Computed values

biaxially strained H-covered Si(001)-(2×1), ε = −1.5%, neutral Ge atom on Si's site, 2.29 nm² cell
functional: RPBE//r2SCAN+rVV10
remark: r2SCAN+rVV10 missed its lab check
layer-9-to-top-layer segregation energy, negative values favour segregation: 0.06 eV
ΔE(9→2), negative when favorable: -0.02 eV
segregation energy from the ninth to the third atomic layer (between the dimer rows), negative if favourable: -0.04 eV
third-layer segregation energy under a dimer row, referenced to the ninth layer, negative if favourable: 0.02 eV
segregation energy from layer 9 to layer 4 (between dimer rows), negative if favorable: -0.04 eV
segregation energy from the ninth to the fourth atomic layer (under a dimer row), negative if favourable: 0.04 eV

Fe adatom on a free-standing 1H-TaS2 monolayer with a V_S2 column vacancy (top and bottom S of the same column missing)
functional: RPBE on rev-vdW-DF2 geometries
remark: the same calculation in r2SCAN+rVV10 missed its lab check
E_sheet + E_free atom − E_sheet+atom at the most stable site: 3.87 eV
relative energy of the permeation transition state (reference: isolated atom): -2.03 eV
energy relative to an adatom on the pristine sheet at its deepest site: -0.32 eV
ETS for penetration vs. adatom on the pristine sheet: 1.52 eV

HfZrO4 (Pc), N on O's site next to W on Hf's site, polar orthorhombic phase, Hf and Zr in alternate (001) planes, charge +1, on the O site with 2 Hf at 2.04 to 2.13 Å and 1 Zr at 2.17 Å, atom: W with 1 N at 1.76 Å and 6 O at 1.99 to 2.36 Å, part of the defect
functional: HSE06 ΔSCF on r2SCAN geometries
remark: such values missed their lab check, which had only other elements
ΔEB(W 4f) relative to W_Hf (q = +2): -1.46 eV

HCl* + O* -> OH* + Cl* step on the Ru(0001) slab
functional: harmonic transition-state theory on RPBE//rev-vdW-DF2
log10 of the reverse rate constant in s⁻¹ at 300 °C, per site at unit coverages: 4.3